Simulation summary

According to DFT-r2SCAN, Fe6Rh2Pt (P-3m1) has a D_calc of 10.42 g/cm³, an atomisation energy per atom of 5.14 eV/atom and a total density of states (TDOS) at E_F of 0.74 per eV per atom.

At the DFT-r2SCAN level, monoclinic Ca3Y2Sb4 (#7) shows a D_calc of 4.82 g/cm³, a decomposition energy ΔE_d (compound minus competing phases) of 22 meV/atom and an atomisation energy per atom of 4.04 eV/atom.

According to r2SCAN+U, tetragonal Lu2VO5 (#82) has a D_calc of 8.25 g/cm³ and a decomposition energy ΔE_d (compound minus competing phases) of 26 meV/atom.

According to r2SCAN+rVV10, hexagonal Ac2O2Se (#194) has a D_calc of 8.18 g/cm³, a decomposition energy ΔE_d (compound minus competing phases) of 25 meV/atom and an atomisation energy per atom of 6.60 eV/atom.